Magnesium at the titanium position (MgTi) in anatase (titanium(IV) oxide) (spin-polarized, total moment 2 μB at charge state +2 and 1 μB at charge state +1) was studied in r2SCAN + one-dimensional multiphonon theory with HSE06 coupling (remark: the same atoms are lower as another defect; one charge would lose its carrier to a band; the host also self-traps holes; from an extrapolated curve; such values missed their lab check badly, and real capture can be far faster), where its hole capture cross-section σ_p at 300 K via direct multiphonon emission, defect charge q = +1 before capture equals 2.4e-19 cm².
Within r2SCAN + one-dimensional multiphonon theory with HSE06 coupling, nitrogen at the oxygen position (NO) in theta-aluminium oxide (3-fold Al-coordinated O site, mean distance 1.79 Å, total magnetic moment 1 μB for q = 0 and 0 μB for q = -1, metastable configuration for q = -1) (remark: from an extrapolated curve; other routes probably dominate; such values missed their lab check badly, and real capture can be far faster) is found to have a hole capture cross-section σ_p at 300 K via direct multiphonon emission, defect charge q = -1 before capture of 5.3e-16 cm².